Calculated properties

When Cl6Rb3Y (No. 15) is calculated with r²SCAN+rVV10, the electron density of states mass is 2.5 m_e, the effective density of conduction states at 300 K is 9.6e+19 per cm³, the distance to the next conduction band is 0.00 eV, the hole mass is 7.4 m_e, the hole density of states mass is 5.8 m_e and the effective density of valence states at 300 K is 3.5e+20 per cm³.

When cubic CdCl3Cs (No. 221) is calculated with r²SCAN+rVV10, the electron density of states mass is 0.27 m_e, the effective density of conduction states at 300 K is 3.6e+18 per cm³, the distance to the next conduction band is 4.03 eV, the hole mass is 0.84 m_e, the hole density of states mass is 4.7 m_e and the effective density of valence states at 300 K is 2.6e+20 per cm³.

When CaO9Ru2Sr3 (No. 14) is calculated with r²SCAN, the electron density of states mass is 5.1 m_e, the effective density of conduction states at 300 K is 2.9e+20 per cm³, the distance to the next conduction band of its spin is 0.00 eV, the hole mass is 5.1 m_e, the hole density of states mass is 7.2 m_e and the effective density of valence states at 300 K is 4.9e+20 per cm³.

We ran r²SCAN on Ba3MgO9Sb2 (No. 164) and found that its electron density of states mass is 0.27 m_e, its effective density of conduction states at 300 K is 3.5e+18 per cm³, its distance to the next conduction band is 4.07 eV, its hole mass is 2.1 m_e, its hole density of states mass is 5.7 m_e and its effective density of valence states at 300 K is 3.4e+20 per cm³.

When Al2La3O9V (No. 12) is calculated with r²SCAN+U, the electron density of states mass is 3.9 m_e, the effective density of conduction states at 300 K is 1.9e+20 per cm³, the distance to the next conduction band of its spin is 0.51 eV, the hole mass is 14 m_e, the hole density of states mass is 12 m_e and the effective density of valence states at 300 K is 9.9e+20 per cm³.

We ran r²SCAN on Al2MnS2Se2 (No. 5) and found that its electron density of states mass is 2.2 m_e, its effective density of conduction states at 300 K is 8e+19 per cm³, its distance to the next conduction band of its spin is 0.02 eV, its hole mass is 3.5 m_e, its hole density of states mass is 4.1 m_e and its effective density of valence states at 300 K is 2.1e+20 per cm³.

When C4H5N3O4S (No. 14) is calculated with r²SCAN+rVV10, the electron density of states mass is 5.2 m_e, the effective density of conduction states at 300 K is 3e+20 per cm³, the distance to the next conduction band is 0.00 eV, the hole mass is 4.3 m_e, the hole density of states mass is 5.5 m_e and the effective density of valence states at 300 K is 3.2e+20 per cm³.

When Cl6NaRhTl2 (No. 225) is calculated with r²SCAN+rVV10, the electron density of states mass is 1.6 m_e, the effective density of conduction states at 300 K is 5e+19 per cm³, the distance to the next conduction band is 0.70 eV, the hole mass is 3.1 m_e, the hole density of states mass is 18 m_e and the effective density of valence states at 300 K is 1.9e+21 per cm³.

When CrO6Sr2Ta (No. 87) is calculated with r²SCAN+U, the electron density of states mass is 1.8 m_e, the effective density of conduction states at 300 K is 6.1e+19 per cm³, the distance to the next conduction band of its spin is 0.20 eV, the hole mass is 3.2 m_e, the hole density of states mass is 4.9 m_e and the effective density of valence states at 300 K is 2.7e+20 per cm³.

We ran r²SCAN+rVV10 on C17H11Br2NO2 (No. 2) and found that its electron density of states mass is 6.3 m_e, its effective density of conduction states at 300 K is 3.9e+20 per cm³, its distance to the next conduction band is 0.28 eV, its hole mass is 5.8 m_e, its hole density of states mass is 5.8 m_e and its effective density of valence states at 300 K is 3.5e+20 per cm³.

When C18H15FO (No. 7) is calculated with r²SCAN+rVV10, the electron density of states mass is 17 m_e, the effective density of conduction states at 300 K is 1.7e+21 per cm³, the distance to the next conduction band is 0.00 eV, the hole mass is 4.9 m_e, the hole density of states mass is 3.9 m_e and the effective density of valence states at 300 K is 1.9e+20 per cm³.

When NaO4PZn (No. 82) is calculated with r²SCAN, the electron density of states mass is 0.51 m_e, the effective density of conduction states at 300 K is 9e+18 per cm³, the distance to the next conduction band is 4.22 eV, the hole mass is 6.7 m_e, the hole density of states mass is 21 m_e and the effective density of valence states at 300 K is 2.5e+21 per cm³.

We ran r²SCAN+rVV10 on C21H13N3O2 (No. 2) and found that its electron density of states mass is 7.8 m_e, its effective density of conduction states at 300 K is 5.4e+20 per cm³, its distance to the next conduction band is 0.17 eV, its hole mass is 8.8 m_e, its hole density of states mass is 7.4 m_e and its effective density of valence states at 300 K is 5.1e+20 per cm³.

We ran r²SCAN on Tutton's salt Cs2Mg(SO4)2·6H2O and found that its electron density of states mass is 0.51 m_e, its effective density of conduction states at 300 K is 9e+18 per cm³, its distance to the next conduction band is 0.79 eV, its hole mass is 34 m_e, its hole density of states mass is 19 m_e and its effective density of valence states at 300 K is 2e+21 per cm³.

We ran r²SCAN+rVV10 on AsSe3Si (No. 148) and found that its electron density of states mass is 1.8 m_e, its effective density of conduction states at 300 K is 6.2e+19 per cm³, its distance to the next conduction band is 0.26 eV, its hole mass is 0.70 m_e, its hole density of states mass is 1.7 m_e and its effective density of valence states at 300 K is 5.4e+19 per cm³.

We ran r²SCAN+rVV10 on Br2I4K2Tc (No. 12) and found that its electron density of states mass is 3.6 m_e, its effective density of conduction states at 300 K is 1.7e+20 per cm³, its distance to the next conduction band of its spin is 0.01 eV, its hole mass is 0.93 m_e, its hole density of states mass is 1.4 m_e and its effective density of valence states at 300 K is 4e+19 per cm³.

We ran r²SCAN on MnScSe3 (No. 12) and found that its electron density of states mass is 1.3 m_e, its effective density of conduction states at 300 K is 3.9e+19 per cm³, its distance to the next conduction band of its spin is 1.27 eV, its hole mass is 0.58 m_e, its hole density of states mass is 0.56 m_e and its effective density of valence states at 300 K is 1.1e+19 per cm³.

When ZnCrSiO5 (P-1) is calculated with r²SCAN+U, the electron density of states mass is 1.8 m_e, the effective density of conduction states at 300 K is 6.2e+19 per cm³, the distance to the next conduction band of its spin is 1.22 eV, the distance to the conduction bottom of the other spin is 1.92 eV, the hole mass is 2.3 m_e and the hole density of states mass is 2.9 m_e.

When GeI2Sc2 (No. 166) is calculated with r²SCAN+rVV10, the electron density of states mass is 2.0 m_e, the effective density of conduction states at 300 K is 7.3e+19 per cm³, the distance to the next conduction band is 1.94 eV, the hole mass is 0.64 m_e, the hole density of states mass is 1.5 m_e and the effective density of valence states at 300 K is 4.6e+19 per cm³.

We ran r²SCAN on LiLa2AgO2S2 (P-4m2) and found that its electron density of states mass is 0.45 m_e, its effective density of conduction states at 300 K is 7.6e+18 per cm³, its distance to the next conduction band is 0.36 eV, its hole mass is 0.94 m_e, its hole density of states mass is 1.9 m_e and its effective density of valence states at 300 K is 6.7e+19 per cm³.

We ran r²SCAN+rVV10 on C7H10O4S2 (Cc) and found that its electron density of states mass is 5.3 m_e, its effective density of conduction states at 300 K is 3e+20 per cm³, its distance to the next conduction band is 0.00 eV, its hole mass is 18 m_e, its hole density of states mass is 14 m_e and its effective density of valence states at 300 K is 1.3e+21 per cm³.

When Li3CuFe2O6 (C2/m) is calculated with r²SCAN+U, the electron density of states mass is 8.7 m_e, the effective density of conduction states at 300 K is 6.4e+20 per cm³, the distance to the next conduction band of its spin is 0.24 eV, the hole mass is 2.5 m_e, the hole density of states mass is 4.4 m_e and the effective density of valence states at 300 K is 2.3e+20 per cm³.

We ran r²SCAN+rVV10 on C14H26Cu2N4O10 (No. 2) and found that its electron density of states mass is 5.7 m_e, its effective density of conduction states at 300 K is 3.4e+20 per cm³, its distance to the next conduction band of its spin is 0.16 eV, its distance to the conduction bottom of the other spin is 0.63 eV, its hole mass is 3.8 m_e and its hole density of states mass is 5.5 m_e.

When ClFINp (No. 160) is calculated with r²SCAN+rVV10, the electron density of states mass is 24 m_e, the effective density of conduction states at 300 K is 2.9e+21 per cm³, the distance to the next conduction band of its spin is 0.00 eV, the distance to the conduction bottom of the other spin is 0.79 eV, the hole density of states mass is 41 m_e and the effective density of valence states at 300 K is 6.5e+21 per cm³.